Computed values

transition-state theory on r²SCAN+rVV10 run on amorphous SiO2 surface with an OH density of 4.1 nm⁻², bis(2,4-dimethylpentadienyl)ruthenium adsorbed on a full inhibitor layer of acetic acid (bound by AcOH + OH* → C2H3O2* + H2O; 3.4 per nm²), less one molecule per cell,, 1.45 nm² cell (remark: not checked against measurements; one patch of a glass that a learned potential made; the slab has a lower form; with estimated vibrations) finished: Arrhenius activation energy of molecular desorption (250 °C) = 0.66 eV, log10 of the prefactor of molecular desorption in s⁻¹ (250 °C) = 18.9, log10 of the rate constant of molecular desorption in s⁻¹ (150 °C) = 11.1, log10 of the rate constant of molecular desorption in s⁻¹ (250 °C) = 12.6
transition-state theory on ωB97M-V//r²SCAN+rVV10 run on amorphous Si3N4 surface with 4.3 NH2 nm⁻² and 4.3 NH nm⁻², tetraisopropoxohafnium adsorbed on a full inhibitor layer of acetylacetone (enol) (bound by Hacac + NH2* → C5H7O2* + NH3; 3.4 per nm²), less one molecule per cell,, 1.16 nm² cell (remark: not checked against measurements; crowded by its periodic images; one patch of a glass that a learned potential made; the slab has a lower form; with estimated vibrations) finished: Arrhenius activation energy of molecular desorption (250 °C) = 1.40 eV, log10 of the rate constant of molecular desorption in s⁻¹ (150 °C) = 6.5, log10 of the rate constant of molecular desorption in s⁻¹ (250 °C) = 9.7, log10 of the rate constant of molecular desorption in s⁻¹ (350 °C) = 11.9